{"compound": "amorphous SiO2 with 4.1 OH per nm²", "system": "band of the Si-O stretch of OH bonded to Si (mixed with the bend of OH bonded to Si; motion of the slab's own bonds; the higher in wavenumber of 2 such; one mode per cell) at the reacting site after the step O-H* + HfCl4 → O-HfCl3* + HCl, 1.5 nm² cell", "method": "PBEsol", "remark": "not checked against measurements; one small patch, and a learned potential made the glass; the product may have lower forms; rough, from few k-points", "per-cell infrared absorption intensity summed over x and y in the surface plane [km/mol]": 4.6}
{"compound": "amorphous Si3N4 with 4.3 NH2 and 4.3 NH per nm²", "system": "band of the Si-N stretch of NH bonded to two Si (mixed with the rock of NH2 bonded to Si; bend of NH bonded to two Si; one mode per cell), 1.2 nm² cell", "method": "rev-vdW-DF2", "remark": "not checked against measurements; one small patch, and a learned potential made the glass; less sure, as it couples to atoms that were held", "infrared intensity per cell for polarization perpendicular to the surface [km/mol]": 0.1}
{"compound": "Ge(001)-(2×1):H surface", "system": "band of the bend of H bonded to two Ge (mixed with the bend of GeH bonded to two Ge; the lower in wavenumber of 2 such; one mode per cell) at the reacting site after the step H* + H* → H2(g) (with both atoms from the first of two neighbouring top atoms that aren't dimerised (GeH-H and GeH-H); each site atom also has an outer H), 2.6 nm² cell", "method": "PBEsol", "remark": "not checked against measurements; the product may have lower forms; rough, from few k-points", "per-cell infrared absorption intensity summed over x and y in the surface plane [km/mol]": 97}
{"compound": "OH-covered monoclinic HfO2(-111) (2.3 terminal OH nm⁻², 2.3 bridging OH nm⁻²)", "system": "band of the rock of CH3 bonded to N (the 3rd highest in wavenumber of 3 such; 2 modes per cell) at the reacting site after the step O-H* + SiMe2(NMe2)2 → O-SiMe2(NMe2)* + HNMe2, 1.3 nm² cell", "method": "PBEsol", "remark": "not checked against measurements; the product may have lower forms; rough, from few k-points", "per-cell infrared absorption intensity summed over x and y in the surface plane [km/mol]": 46}
{"compound": "(2×1) Si(001) with H termination everywhere else", "system": "band of the antisymmetric B-H stretch of BH2 bonded to Ge and Si (one mode per cell) at the reacting site after the step BH3(g) → BH2* + H* (at the two atoms of one dimer (bare Si and bare Ge)), 2.4 nm² cell", "method": "r2SCAN+rVV10", "remark": "not checked against measurements; this method's intensities are noisy on Si and Ge, and weak ones by twofold or more; the product may have lower forms", "infrared intensity per cell for polarization perpendicular to the surface [km/mol]": 0.0}
{"compound": "α-Al2O3(0001) (hydroxylated, bridging OH: 15.3 nm⁻²)", "system": "band of the antisymmetric Si-C stretch of CH3 bonded to Si (mixed with the rock of CH3 bonded to Si; 2 modes per cell) at the reacting site after the step O-H* + SiMe3Cl → O-SiMe3* + HCl, 1.4 nm² cell", "method": "r2SCAN+rVV10", "remark": "not checked against measurements; the product may have lower forms", "infrared intensity per cell for polarization perpendicular to the surface [km/mol]": 0.2}
{"compound": "H:Si0.5Ge0.5(100)-2×1 with both atoms of every dimer singly H-terminated", "system": "band of the bend of GeH bonded to three Si (2 modes per cell) at the reacting site after the step Si-H* + MoO2Cl2 → Si-MoO2Cl* + HCl, 1.2 nm² cell", "method": "PBEsol", "remark": "not checked against measurements; one random arrangement of the alloy; the product may have lower forms", "infrared intensity per cell for polarization perpendicular to the surface [km/mol]": 0.1}